First-principles data

- Ta5Rh4Pt (P4/mmm): HISS calculated bandgap energy 0.0 eV
- In2Ag4BiSb (Amm2): hybrid DFT (HSE06) calculated bandgap energy 0.0 eV
- YGaSe2(11-20) surface (R-3m), thickness t = 4.0 Å: BEEF-vdW calculated bandgap energy 1.8 eV
- K2LiRhH6 (Fm-3m): hybrid DFT (HSE06) calculated bandgap energy 4.0 eV
- MoCo2Pt, (100)-oriented slab, thickness ≈ 7 Å, Ir substituted for the outermost Co: hybrid DFT (HSE06) calculated bandgap energy 0.0 eV
- MgScS2 (R-3m), (11-20) surface, 5.4 Å film: r2SCAN+rVV10 calculated bandgap energy 0.0 eV
- NbMo2Se4Te2 (Cm): vdW-DF calculated bandgap energy 0.0 eV
- CdAs2 (P41212), (001) surface, 10.3 Å film: hybrid DFT (HSE06) calculated bandgap energy 1.7 eV; vs expt.: bulk CdAs2 (tetragonal, I4122): band gap 1.0 eV
- Cs8AgAu3Bi4 (C2/m): hybrid DFT (HSE06) calculated bandgap energy 1.4 eV
- Mg5In2Sn2(001) surface (C2/m), thickness t = 18.5 Å: hybrid DFT (HSE06) calculated bandgap energy 0.0 eV
- ordered Ta0.5Nb0.5 (R-3m): optB88-vdW calculated bandgap energy 0.0 eV
- Y3Ag2In(101) surface (P4/mmm), thickness t = 13.7 Å: hybrid DFT (HSE06) calculated bandgap energy 0.0 eV